PBEsol+D3(BJ) predicts that As2S3 (P-1) has a calculated energy band gap of 1.43 eV. Experiment gives As2S3 (phase not stated) a band gap of 2.44 eV.
DFT (LDA) gives Pd6Ge2Si (P-62m) a calculated energy band gap of 0.00 eV.
MS2 predicts that the (0001) surface of SnO2 (P3221) (8.3 Å film) has a calculated energy band gap of 2.11 eV. In the lab, SnO2 (P42/mnm) shows a band gap of 3.6 eV (n-type).
DFT (PBE) predicts that NbSi8TaTi6 (Cmmm) has a calculated energy band gap of 0.00 eV.
optB88-vdW predicts that O4SiSn (P2) has a calculated energy band gap of 2.71 eV.
DFT (r2SCAN) gives rhombohedral BaO3Ti (R3m) a calculated energy band gap of 2.67 eV. When BaO3Ti (P4mm) is measured, the band gap is 3.3 eV (n-type).
HSE06@PBE gives SnS2 (Fd-3m) a calculated energy band gap of 1.94 eV. As measured, SnS2 (2H) has a band gap of 2.18 eV.
PBE0@PBE predicts that GeSi (C2/m) has a calculated energy band gap of 1.67 eV. In experiments on Si0.5Ge0.5 (alloy, amorphous), the optical gap is 1.43 eV (film, hydrogenated a-Si,Ge:H, about 50 at.% Ge, magnetron sputtered, Tauc plot).